DFT results

clean (111) facet of Cu, reaction HfCp2Cl2 → C10H9Cl2Hf* + H* (by C-H scission; HfCp2Cl2 = dichlorobis(cyclopentadienyl)hafnium), cell footprint 0.88 nm² / optB88-vdW//r2SCAN+rVV10 (remark: r2SCAN+rVV10 missed its lab check on barriers) / activation barrier (from the adsorbed state): 1.60 eV / transition-state energy (relative to the separated reactants): 0.67 eV